First-principles data

monoclinic HfO2 (space group P21/c), F on O's site next to Si on Hf's site, charge 0, spin 1/2, on the O site with 3 Hf at a mean 2.08 Å, about C1 symmetry, nucleus: Hf with 7 O at 2.03 to 2.24 Å, 3.48 Å from the atom with the most spin | r²SCAN on HSE06 geometries | site spin magnetisation (Voronoi-cell integration) 0.006 electrons
ordered Hf0.5Zr0.5O2 (space group Pc, No. 7), tungsten-lanthanum pair (W(Hf)–La(Zr)), polar orthorhombic phase, Hf and Zr in alternate (001) planes, charge 0, spin 1/2, about C1 symmetry, nucleus: Hf with 7 O at 2.04 to 2.25 Å, 3.84 Å from the atom with the most spin | DFT-HSE06 | site spin magnetisation (Voronoi-cell integration) 0.003 electrons | d-projected spin magnetization within the atom's PAW sphere 0.002 electrons
4H-SiC, substitutional beryllium impurity at the silicon site, 4H polytype, charge 0, spin 1, on the hexagonal site of Si, about Cs symmetry, nucleus: Si with 4 C at 1.87 to 1.90 Å, 1.87 Å from the atom with the most spin, mean of 2 alike, the lower in isotropic coupling's size of 2 such | DD-PBE0 on HSE06 geometries | site spin magnetisation (Voronoi-cell integration) 0.008 electrons
α-Al2O3 (space group R-3c, No. 167), zinc-lanthanum pair (Zn(Al)–La(Al)), charge 0, spin 1/2, about C1 symmetry, nucleus: La with 10 O at 2.14 to 3.00 Å, part of the defect, 4.12 Å from the atom with the most spin | DFT-HSE06 | site spin magnetisation (Voronoi-cell integration) 0.026 electrons | net s-electron spin within the atom's projector augmented-wave sphere 0.002 electrons | l = 1 component of the spin population in the atom's PAW sphere 0.016 electrons | d-projected spin magnetization within the atom's PAW sphere 0.008 electrons | f-orbital spin population in the atom's PAW sphere 0.002 electrons
GaP, hydrogen-silicon pair (H(i)–Si(Ga)), charge +1, spin 1/2, about C3v symmetry, nucleus: P with 1 Si at 2.24 Å and 3 Ga at 2.38 to 2.41 Å, 4.31 Å from the atom with the most spin, mean of 3 alike | DFT-HSE06 (remark: this charge is never the stable one) | site spin magnetisation (Voronoi-cell integration) 0.024 electrons | l = 1 component of the spin population in the atom's PAW sphere 0.005 electrons | d-projected spin magnetization within the atom's PAW sphere 0.004 electrons
wurtzite AlN (space group P63mc), Ni on Al's site, charge +1, spin 1, about C3v symmetry, nucleus: Al with 4 N at 1.88 to 1.90 Å, 3.14 Å from the atom with the most spin, mean of 6 alike | DD-PBE0 on HSE06 geometries (remark: may be spin-contaminated) | site spin magnetisation (Voronoi-cell integration) 0.008 electrons
zinc-blende InP (space group F-43m), C on P's site next to P on In's site, charge 0, spin 1/2, about Cs symmetry, nucleus: P with 3 In at 2.56 to 2.58 Å and 1 P at 2.60 Å, with the most spin | r²SCAN on HSE06 geometries | site spin magnetisation (Voronoi-cell integration) 0.248 electrons
m-ZrO2, substitutional ruthenium impurity at the zirconium site, charge -3, spin 1/2, about C1 symmetry, nucleus: Zr with 7 O at 2.01 to 2.30 Å and 1 Ru at 2.79 Å, 2.79 Å from the atom with the most spin | r²SCAN on HSE06 geometries (remark: this charge is never the stable one) | site spin magnetisation (Voronoi-cell integration) -0.020 electrons
β-Si3N4 (space group P63/m, No. 176), titanium-magnesium pair (Ti(Si)–Mg(Si)), charge -1, spin 1/2, about C1 symmetry, nucleus: Si with 4 N at 1.72 to 1.74 Å, 1.74 Å from the atom with the most spin, the lower in isotropic coupling's size of 2 such | DFT-HSE06 | site spin magnetisation (Voronoi-cell integration) 0.006 electrons | net s-electron spin within the atom's projector augmented-wave sphere -0.003 electrons | l = 1 component of the spin population in the atom's PAW sphere -0.006 electrons | d-projected spin magnetization within the atom's PAW sphere 0.008 electrons
Si, substitutional beryllium dopant, charge -1, spin 1/2, about Cs symmetry, nucleus: Si with 4 Si at 2.36 to 2.37 Å, 5.8 Å from the atom with the most spin | r²SCAN on HSE06 geometries (remark: probably depends on the cell's size) | site spin magnetisation (Voronoi-cell integration) 0.025 electrons
zinc-blende Si0.5Ge0.5 (space group F-43m, No. 216), substitutional silver impurity at the silicon site, an ordered alloy, charge 0, spin 1/2, about Cs symmetry, nucleus: Ge with 3 Si at 2.35 to 2.40 Å and 1 Ag at 2.51 Å, 4.02 Å from the atom with the most spin | PBEsol on HSE06 geometries (remark: not the lowest state that a search found; not HSE06's ground state; may be spin-contaminated; sensitive to the k-mesh) | site spin magnetisation (Voronoi-cell integration) -0.055 electrons
hafnon (HfSiO4), yttrium-phosphorus pair (Y(Hf)–P(Si)), charge +1, spin 1/2, about Cs symmetry, nucleus: Hf with 8 O at 2.05 to 2.27 Å, 2.25 Å from the atom with the most spin | r²SCAN on HSE06 geometries | site spin magnetisation (Voronoi-cell integration) -0.008 electrons
monoclinic Ga2O3, titanium-beryllium pair (Ti(Ga)–Be(Ga)), charge +1, spin 1/2, on the Ga site with 4 O at a mean 1.84 Å and the Ga site with 6 O at a mean 2.00 Å, about Cs symmetry, nucleus: Ti with 6 O at 1.87 to 2.10 Å, part of the defect, 3.51 Å from the atom with the most spin | PBEsol on HSE06 geometries | site spin magnetisation (Voronoi-cell integration) -0.002 electrons
Ge, nitrogen-carbon pair (N(Ge)–C(Ge)), at the measured lattice, charge -2, spin 1/2, about C1 symmetry, nucleus: Ge with 4 Ge at 2.45 to 2.48 Å, 4.32 Å from the atom with the most spin | PBEsol on HSE06 geometries (remark: probably depends on the cell's size) | site spin magnetisation (Voronoi-cell integration) 0.030 electrons
bixbyite In2O3 (space group Ia-3), Tc on In's site, charge +1, spin 3/2, on the In site with 6 O at a mean 2.18 Å, about S6 symmetry, nucleus: Tc with 6 O at 2.04 Å, part of the defect and with the most spin | DFT-HSE06 | site spin magnetisation (Voronoi-cell integration) 2.481 electrons | net s-electron spin within the atom's projector augmented-wave sphere 0.012 electrons | l = 1 component of the spin population in the atom's PAW sphere 0.008 electrons | d-projected spin magnetization within the atom's PAW sphere 2.338 electrons | f-orbital spin population in the atom's PAW sphere 0.002 electrons
tetragonal SrTiO3 (space group I4/mcm), Cr on Ti's site, charge -1, spin 3/2, about C1 symmetry, nucleus: Ti with 6 O at 1.91 to 2.02 Å, 3.88 Å from the atom with the most spin, mean of 3 alike | PBEsol on HSE06 geometries (remark: some of the distortion may be the host's own; its structure isn't quite that of the measured centre) | site spin magnetisation (Voronoi-cell integration) 0.032 electrons
wurtzite GaN (space group P63mc), As on N's site next to P on N's site, charge +1, spin 1/2, about C1 symmetry, nucleus: P with 4 Ga at 2.23 to 2.28 Å, part of the defect, 3.0 Å from the atom with the most spin | r²SCAN on HSE06 geometries | site spin magnetisation (Voronoi-cell integration) 0.242 electrons
C-type Y2O3, vacancy-aluminum pair (V(O)–Al(Y)), charge +1, spin 1/2, on the Y site with 6 O at a mean 2.28 Å, about C1 symmetry, nucleus: Y with 5 O at 2.20 to 2.39 Å, 4.04 Å from the atom with the most spin | DFT-HSE06 | site spin magnetisation (Voronoi-cell integration) 0.194 electrons | net s-electron spin within the atom's projector augmented-wave sphere 0.013 electrons | l = 1 component of the spin population in the atom's PAW sphere 0.038 electrons | d-projected spin magnetization within the atom's PAW sphere 0.045 electrons | f-orbital spin population in the atom's PAW sphere 0.003 electrons
diamond (C), substitutional silver dopant, charge +1, spin 1, about C3v symmetry, nucleus: C with 4 C at 1.48 to 1.56 Å, 1.48 Å from the atom with the most spin, mean of 6 alike | r²SCAN on HSE06 geometries | site spin magnetisation (Voronoi-cell integration) 0.005 electrons
hexagonal La2O3 (space group P-3m1), Sr on La's site next to interstitial H, charge -1, spin 1/2, about Cs symmetry, nucleus: La with 7 O at 2.35 to 2.74 Å, 4.84 Å from the atom with the most spin, mean of 2 alike | PBEsol on HSE06 geometries (remark: this charge is never the stable one) | site spin magnetisation (Voronoi-cell integration) 0.005 electrons
low quartz (SiO2), tin-hafnium pair (Sn(Si)–Hf(Si)), charge +1, spin 1/2, about C1 symmetry, nucleus: Sn with 4 O at 1.90 to 2.01 Å, part of the defect, 2.01 Å from the atom with the most spin | DD-PBE0 on HSE06 geometries | site spin magnetisation (Voronoi-cell integration) -0.008 electrons
MgO, titanium-boron pair (Ti(Mg)–B(Mg)), charge +2, spin 1/2, about C1 symmetry, nucleus: Ti with 6 O at 1.97 to 2.15 Å, part of the defect and with the most spin | DD-PBE0 on HSE06 geometries | site spin magnetisation (Voronoi-cell integration) 0.896 electrons
GaAs, vacancy-carbon pair (V(As)–C(As)), charge -1, spin 1/2, about C1 symmetry, nucleus: Ga with 3 As at 2.50 to 2.65 Å and 1 Ga at 2.84 Å, 3.51 Å from the atom with the most spin | PBEsol on HSE06 geometries (remark: this charge is never the stable one) | site spin magnetisation (Voronoi-cell integration) 0.046 electrons
c-BN, vacancy-silicon pair (V(N)–Si(B)), charge +1, spin 1/2, about Cs symmetry, nucleus: Si with 3 N at 1.76 to 1.81 Å, part of the defect, 2.27 Å from the atom with the most spin | DD-PBE0 on HSE06 geometries | site spin magnetisation (Voronoi-cell integration) 0.164 electrons